| Compound | System | Method | Remark | Result |
|---|---|---|---|---|
| amorphous oxide of In and Ga in the atomic ratio 1:2 | O vacancy holding one H (charge 0; as H on metal; the missing O was bonded to 4 Ga; nearest metals Ga at 1.7 Å, Ga at 2.0 Å, Ga at 2.1 Å, Ga at 2.1 Å and Ga at 3.3 Å) | HSE06 | not checked against measurements; a learned potential made the glass | energy relative to the mean of the two neighbouring charge states (positive if this form is never stable) 1.44 eV |
| a-InGaZnO (In:Ga:Zn = 1:1:2) | O vacancy holding one H (charge 0; as H on metal; the missing O was bonded to 1 In, 1 Ga and 1 Zn; nearest metals In at 2.0 Å, Zn at 2.2 Å, Ga at 2.4 Å, Zn at 3.1 Å and Zn at 3.2 Å) | HSE06 | not checked against measurements; a learned potential made the glass; it may ionize in a larger cell | energy relative to the mean of the two neighbouring charge states (positive if this form is never stable) 1.02 eV |
| amorphous In-Ga-Zn oxide (In:Ga:Zn = 2:2:1) | interstitial H (charge 0; as H on metal; nearest metals Zn at 1.7 Å, Ga at 1.9 Å, In at 2.9 Å, Ga at 3.1 Å and In at 3.1 Å) | HSE06 | not checked against measurements; a learned potential made the glass; the structure isn't a minimum in HSE06 | energy relative to the mean of the two neighbouring charge states (positive if this form is never stable, counting only the hydride at -1) 2.72 eV |